Formula  Space group  Case  Theory  Remark  Result
LiRuGa₂  Fm3̄m  r2SCAN structure  r2SCAN  -  Sharvin conductance per unit area through the (001) plane 0.859 ×10¹⁵ S/m²; Sharvin conductance per unit area through the (110) plane 0.855 ×10¹⁵ S/m²; Sharvin conductance per unit area through the (111) plane 0.849 ×10¹⁵ S/m²
Cu  Fm3̄m  migration of the H interstitial  RPBE on rescaled r²SCAN geometries  the same calculation in r2SCAN missed its lab check on activation energies  3D migration energy barrier Em without zero-point correction 0.32 eV; energy barrier to diffusion in 3D with zero-point vibrational energy from r2SCAN 0.36 eV
gas-phase reaction InMe2(NEtMe) → InMe2 + NEtMe  -  -  PBE0-D3(BJ)  not checked against measurements  DH_298 (bond dissociation enthalpy) 246.7 kJ mol⁻¹; reaction entropy change at 298 K, 1 bar 187 J/(mol K)
Si-Ge bond breaking by HF₂⁻(aq) in SiGe modeled as a Si(GeH₃)(OH)₂-GeH₃ cluster  -  3 further explicit waters, etchant at 1 mol/L, associative path  LC-ωPBE-D3(BJ)/SMD//B3LYP-D4  this method missed its lab check  product-complex free energy at 25 °C, referenced to the free reactants -79.6 kJ mol⁻¹
MoSi2  I4/mmm  Na migration by the vacancy mechanism, on Si's site, paired with a vacancy of Si, rich limits set by the pure elements or spontaneous vacancies, ignoring other compounds  r2SCAN  this method missed its lab check; may not be converged with the cell's size; diffusion in real samples may be far faster  diffusion activation energy at the equilibrium vacancy concentration under Mo-rich conditions 2.77 eV; diffusion activation energy at the equilibrium vacancy concentration under Si-rich conditions 3.47 eV
CoSi  P213  free-standing 0.76 nm thick (111) film, 12 atomic layers, unlike faces with the top one Co-terminated and cut 0.71 Å above the next Si layer  RPBE on rescaled r²SCAN geometries  not checked against measurements  energy per atom relative to the bulk crystal at 0 K 0.371 eV per atom; excess energy normalized by the nominal surface area at 0 K 2.08 J m-2
gaseous Si(CF3)F  -  name: fluoro(trifluoromethyl)silicon  ωB97M-V without VV10//ωB97X-D3(BJ)  not checked against measurements  orientationally averaged static electronic polarizability 6.65 Å3
bare RuAl(110)  -  Cl atom (bonded to Al and 2 Ru of the surface) of reacted AlMe2Cl (split into C2H6Al (on Ru) and Cl (on Al and Ru)), coverage 1.00 per nm²  RPBE ΔSCF on r²SCAN+rVV10 geometries  not checked against measurements; other products may be lower  core-level Cl 2p3/2 binding-energy shift (relative to Cl bonded to Al in gaseous AlMe2Cl, after adding the adsorbate-free surface's work function) -1.81 eV
adsorbed NO on bare Pt(111)  -  coverage 0.94 per nm², intact  RPBE  the same calculation in r2SCAN+rVV10 missed its lab check  adsorption energy, negative when adsorption is favourable -1.42 eV
a-InGaZnO₄ at a low density of 5.53 g/cm³  -  O atom (of a hydroxyl; neighbours Zn at 1.94 Å (which has 4 O), Ga at 2.02 Å (5 O); H at 0.964 Å; 0.96 Å from the defect) at interstitial H (charge -1; as a hydroxyl; nearest metals Zn at 2.4 Å, Zn at 2.4 Å, Ga at 2.5 Å, In at 2.9 Å and Ga at 2.9 Å)  HSE06 on r²SCAN geometries  such values missed their lab check; a learned potential made the glass; metals trap two of the electrons, and in HSE06 such forms are almost never as stable as charge +1; includes a lasting rearrangement of the glass; the sign means little, as η is near 1  ¹⁷O quadrupolar coupling constant C_Q 6.69 MHz; η (EFG) 0.82
reaction Rh(MeCp)(chd)(g) + 24 H2O(g) → Rh(s) + 12 CO2(g) + 63/2 H2(g)  -  chd: 1,3-cyclohexadiene  rev-vdW-DF2  this method missed its lab check, putting depositions too far uphill  reaction energy (electronic) 10.72 eV; Gibbs free energy of reaction at 200 °C and 1 bar partial pressure of each gas -4.22 eV; Gibbs free energy of reaction at 300 °C and 1 bar partial pressure of each gas -6.18 eV; Gibbs free energy of reaction at 400 °C and 1 bar partial pressure of each gas -8.23 eV
the aqueous cleavage of the Si-O bond of Si(OH)3-OSn(OH)3 (a cluster model of a silicate of Sn) by F⁻  -  3 further explicit waters, etchant at 1 mol/L, an alternative to the lowest path found, associative path  r²SCAN-D4/SMD//B3LYP-D4  this method missed its lab check; the metal has fewer neighbors than in many solids, so may react far more easily than its film; the metal may hold too few waters; forms with a further bridge, which can be much lower, were left out  Gibbs free energy barrier at 25 °C (largest rise from the reactants or any preceding minimum) 72.6 kJ mol⁻¹
free pair of neutral magnesium and iridium atoms  -  lowest electronic state found, spin-unrestricted  scalar-relativistic PBE0  unlike r2SCAN's  net number of unpaired electrons at 2.2 Å 1
Si₃N₄  P6₃/m  (101̄0) cleavage with H occupying interstitial sites on the fracture plane, β-Si3N4-type structure, 4.53 H per nm² or 1 per primitive cell of the plane, neutral cell, cut between atomic planes 1.24 Å apart, with Si outermost on both sides  r2SCAN  -  largest local moment μ_max for a cleavage gap opened by 0.25 Å without relaxation 0.12 μB; largest local moment μ_max for a cleavage gap opened by 0.4 Å without relaxation 0.10 μB; largest local moment μ_max for a cleavage gap opened by 0.45 Å without relaxation 0.10 μB; largest local moment μ_max for a cleavage gap opened by 0.65 Å without relaxation 0.10 μB; largest local moment μ_max for a cleavage gap opened by 0.9 Å without relaxation 0.17 μB; largest local moment μ_max for a cleavage gap opened by 1.4 Å without relaxation 0.40 μB
polar o-HfO₂ with 12.5% of the cations replaced by Sc and 3.12% of the O sites left vacant as compensation  -  (001) film at +2% biaxial strain, one quasi-random Hf28Sc4O62 cell, single domain, axis 1 the long one and 3 along the polarization as counted from fluorite  PBEsol  not checked against measurements  stiffness tensor element c44 74 GPa; stiffness tensor element c55 59 GPa; stiffness tensor element c66 90 GPa
gas-phase reaction ZrCp2Cl2 + NH3 → ZrCpCl2(NH2) + CpH  -  -  CCSD(T)//PBE0-D3(BJ)  not checked against measurements; the barrier from the reactants' complex may be much higher  one-step barrier height in enthalpy at 298 K with respect to the free reactants 145.9 kJ mol⁻¹
C  Fd3̄m  complex of a C interstitial and a C interstitial, charge +1, C2h symmetry, local vibrational mode: the 2nd highest of 5 found about its light atoms, shared by the defect's C and C  r2SCAN  the defect has a further local mode, which wasn't calculated  proportion of the vibrational mode's kinetic energy carried by the other atom of the defect's C pair 0.28; KE(C)/KE(mode) for one of the defect's two C atoms 0.28; highest proportion of the mode's vibrational kinetic energy localised on any one of the 4 C neighbours 1.33 Å from the C of the defect 0.11; E_kin(atom)/E_kin(mode) for C at 1.33 Å from the defect C (rank 2 of 4 such atoms, largest share first) 0.11; KE_atom/KE_mode for C at 1.33 Å from the defect C (rank 3 of 4 such atoms, largest share first) 0.10; proportion of the mode's vibrational kinetic energy carried by one C neighbour 1.33 Å from the C of the defect (4th highest of 4 such neighbours) 0.10
hydrogenated amorphous silicon nitride (SiN:H) with 20% H (modelled as Si44N62H26)  -  reaction Si-H + CH3OH → Si-OCH3 + H2 of one molecule with one Si-H bond, at one 1.49 Å bond picked for a low product, with the attacked Si bonded to 1 H and 3 N, and the leaving H to 1 Si  r²SCAN+rVV10  the glass is a bond-switching model  zero-point energy correction to the pre-reaction complex energy (relative to the free gas and the empty glass) 0.04 eV; ZPE of the transition state minus that of the free gas and the empty glass -0.04 eV; reaction zero-point correction ΔZPE (vs. free gas and empty glass, by-product outgassed) -0.19 eV
reaction Ru(C6H6)(chd)* → Ru(cyclo[CH2CHCHCHCHCH])(C6H6)* + H* on Ru(0001) precovered with 3.8 NH per nm²  -  1.59 nm² cell, chd: 1,3-cyclohexadiene  harmonic transition-state theory on r²SCAN+rVV10//rev-vdW-DF2  the same calculation in rev-vdW-DF2 missed its lab check on clean surfaces' barriers; any barrier to entering the layer is left out; may be too fast, as any rise to the separated fragments isn't counted  log10 of the reactive sticking probability at 300 °C, assuming no blocking by the layer -2.2
surface reaction Al(CH₃CH(CH₂)CH₃)(C5H5)* → Al(CH₃CH(CH₂)CH₃)* + C5H5* on NiAl(110) (Al/Ni termination)  -  -  harmonic transition-state theory on optB88-vdW//rev-vdW-DF2  the same calculation in rev-vdW-DF2 missed its lab check on barriers; the saddle is mainly another motion than the bond's breaking  base-10 logarithm of the forward reaction rate constant in s⁻¹ at 200 °C 7.6; base-10 logarithm of the forward reaction rate constant in s⁻¹ at 300 °C 8.3; base-10 logarithm of the forward reaction rate constant in s⁻¹ at 400 °C 8.8; common logarithm of the rate constant of the back reaction in s⁻¹ per site, at 300 °C and unit coverages 9.5
gaseous SiFClBr  -  name: bromochlorofluorosilyl radical  ωB97X-D3(BJ)  -  zero-point energy EZP 0.158 eV
hydrogen interstitial defect in a-In-Ga-O, In/Ga = 1/1  -  mean over sites  HSE06 (relaxed in HSE06)  a learned potential made the glass; not checked against measurements  lowest single-step proton hopping barrier between O atoms, charge state +1 0.73 eV
freestanding ZrO₂ membrane with (011) faces and 8 cation layers, derived from the polar oIII polymorph (Pca2_1)  -  polar axis c, with 3 NH3 taken up on each face per 38 Å² cell  one-shot HSE06 on r²SCAN+rVV10 orbitals and geometries  not checked against measurements; it may have no barrier to the lower form; some molecules are loosely bound and turn easily; sensitive to the arrangement of H; only metastable; the k-mesh can miss a band edge  Eea relative to the bulk conduction-band edge (positively polarised face) 0.02 eV; depth of the bulk conduction band minimum below the vacuum level of the negative polar face 0.85 eV
OH adsorbed on Si/Ti-terminated C54-TiSi2(131) (axes a < b < c)  -  -  rev-vdW-DF2  -  net Bader charge of the adsorbate -0.56 e; ΔΦ (after minus before adsorption) at one adsorbate per 1.11 nm² -0.10 eV; maximum harmonic vibrational wavenumber of the adsorbate 3794 1/cm
cubic AlP  -  Si incorporated on the P sublattice, in the growth that favours it most, with chemical potentials relative to the elements of 0 eV for Si and -1.49 eV for P  r²SCAN with HSE06 band edges  not checked against measurements  defect formation energy at the valence band maximum (q = +1) 1.30 eV; defect formation energy at the valence band maximum (q = -1) 2.48 eV; defect formation energy at mid-gap 1.34 eV
amorphous oxide of In and Ga in the atomic ratio 3:1  -  O atom (neighbours In at 2.09 Å (which has 6 O), In at 2.12 Å (6 O), In at 2.18 Å (6 O), In at 2.31 Å (5 O)), defect-free, quenched sample 1, 1 eV broadening, energy scale calibrated to ZnO's measured peak  LAK with a full core hole on r²SCAN geometries  not checked against measurements; a learned potential made the glass  oxygen K-edge photoabsorption cross section at peak 1 of 2 1.22 Mb; cross section at the 2nd of 2 maxima in the O K-edge NEXAFS 0.88 Mb
wurtzite Ga₀.₇₅Sc₀.₂₅N with 2.08% B on the cation sublattice  -  stress-free, one quasi-random Ga35Sc12BN48 cell, uniform polarization reversal through the layered hexagonal structure  LDA  not checked against measurements  ferroelectric switching barrier 249.8 meV per formula unit; ΔE between final and initial polarization states, E_final − E_initial, with dopants kept on their original sites -0.6 meV per formula unit
hydroxylated (0001) surface of α-Al₂O₃ with a bridging OH density of 15.3 nm⁻²  -  reaction O-AlMeCl* + H2O → O-AlCl(OH)* + CH4 (co-reactant's ligand exchange; following O-H* + AlMe2Cl → O-AlMeCl* + CH4; the grafted Al is bonded to one O and two OH of the surface), 1.37 nm² cell  ωB97M-V//r²SCAN+rVV10  r2SCAN+rVV10 missed its lab check on barriers  transition-state energy relative to the adsorbed state 0.74 eV; ETS − E(separated reactants) 0.12 eV; reverse barrier from the adsorbed products 2.15 eV
Cl at the Σ3 (111)[11̄0] symmetric tilt grain boundary of bcc Mo  -  one solute atom per 0.69 nm²  r2SCAN  this method missed its lab check  impurity segregation energy from substitutional solution in bulk molybdenum, energetically most favourable site (negative if bound) -1.93 eV
self-trapped-hole peroxide state (q = +2) in a-In-Ga-Zn-O with In:Ga:Zn = 1:2:1  -  on atoms within a few Å of an O site at the top of the valence band, originally bonded to Zn at 1.89 Å, Zn at 1.92 Å, Zn at 1.94 Å  HSE06  a learned potential made the glass; not checked against measurements, and a related check on crystals missed; a single hole may be bound too weakly; one site in one model; includes a lasting rearrangement of the glass  correlation energy U -1.16 eV
ferroelectric LiTaO₃  R3c  Zr incorporated on the Li sublattice  r²SCAN with HSE06 band edges + a polaron self-interaction correction  less sure for a partly filled d or f shell; a charge may not be stable; the host's gap is unsure  ε(+2/+3) − Ev 4.74 eV; Ec − ε(+2/+3) 0.70 eV; ε(+1/+2) − Ev 4.83 eV; Ec − ε(+1/+2) 0.60 eV
amorphous Ta2O5 with 4.7 OH per nm²  -  reaction O-H* + SiMe2(NMe2)2 → O-SiMe2(NMe2)* + HNMe2 (SiMe2(NMe2)2 = bis(dimethylamino)dimethylsilane), 1.27 nm² cell, gas at 10 Pa  transition-state theory on HSE06-D3(BJ)//r²SCAN+rVV10  r2SCAN+rVV10 missed its lab check on sticking probabilities; a lower path may exist; one patch of a glass that a learned potential made; the saddle may be that of another motion; the slab has a lower form; with estimated vibrations  log10 of the net rate per site in s⁻¹ at 150 °C, ignoring competing reactions 4.3; log10 of the net rate per site in s⁻¹ at 250 °C, ignoring competing reactions 4.3; log10 of the net rate per site in s⁻¹ at 350 °C, ignoring competing reactions 4.2; log10 of the net rate per site in s⁻¹ at 450 °C, ignoring competing reactions 3.8